DFT results

Q: What does LAK on r²SCAN geometries give for an O atom (bonded to 1 In and 3 Zn at 1.99 to 2.17 Å) in amorphous ternary oxide containing indium and zinc in a mole ratio of 1 to 3 (quenched structure 3, no defects) (remark: such values missed their lab check; a learned potential made the glass)?
A: The ¹⁷O quadrupole coupling C_Q (eQV_zz/h) is -2.46 MHz.

Task: estimate the r²SCAN result for an O atom (bonded to 3 In; to 4 In without the defect; 3.34 Å from the defect) at interstitial H (charge -1; as H on metal; nearest metals In at 1.8 Å, In at 1.8 Å, In at 3.2 Å, In at 3.3 Å and In at 3.5 Å) in a-InGaZnO (In:Ga:Zn = 10:1:1) (remark: such values missed their lab check; a learned potential made the glass; usually not the lowest form at this charge; includes a lasting rearrangement of the glass).
Answer: ¹⁷O quadrupole coupling C_Q (eQV_zz/h) 3.50 MHz and EFG tensor asymmetry 0.76